Simulation summary

r²SCAN+D3(BJ)-ATM predicts that MgGa4P4S (space group R3m) (on the lattice of CdGa4P4S) has a calculated smallest valence-to-conduction band gap at the same k-point of 1.614 eV. MGGAC predicts that trigonal LuInW2O8 (space group P-3m1) (on the lattice of ScInW2O8) has a calculated band gap of 3.98 eV. N12 gives rhombohedral LuAuO2 (space group R-3m) an E_form of -2.17 eV atom⁻¹. HSE06 gives orthorhombic DyWO4 (space group Cmmm) a largest on-site spin moment of 4.921 μB. WC gives monoclinic CdAt3 (space group C2) a me* of 0.24 m0. PBEsol predicts that monoclinic La4N2Te3 (space group C2/c) (remark: without LO-TO splitting) has a highest Γ-point phonon frequency of 494 cm⁻¹. PET-OMat-S (machine-learned potential) predicts that Cd5SeTe4 (space group Imm2) has a lowest zone-center optical phonon frequency (negative if imaginary) of 29.71 cm⁻¹, an isotropic average of the lattice thermal conductivity tensor at 300 K of 3.880 W/m·K and an average lattice thermal conductivity of the isotopically pure crystal at 300 K of 3.917 W/m·K. RS-DDH predicts that rhombohedral scandium(III) sulfide (Sc2S3) (space group R-3c) (+1.6% biaxial strain in the (11-20) plane) has a calculated smallest valence-to-conduction band gap at the same k-point of 2.710 eV. As measured, unstrained Sc2S3 (Fddd) has a band gap of 2.78 eV. r²SCAN predicts that tetragonal ordered Cd0.5Hg0.5S (space group I-42d) has an elastic modulus C33 of 71.46 GPa, an elastic modulus C44 of 24.22 GPa, a VRH Poisson's ratio of 0.378, an aggregate compressional wave velocity VP of 3.648 km s⁻¹, an isotropic aggregate VS of 1.616 km s⁻¹ and an elastic Debye temperature θD of 183.7 K. r²SCAN predicts that trigonal Ba2MgS3 (space group P-3m1) has a volume per atom of 27.4 Å3/atom. HSE06 predicts that orthorhombic In7N3As3Sb (space group Imm2) has an electronic DOS in a window of about ±0.4 eV centered on the Fermi energy of 0.090 states/eV per atom. SCAN0 gives orthorhombic Cs2TlCl3 (space group Immm) (-0.75% biaxial strain in the (001) plane) a calculated band gap of 5.95 eV.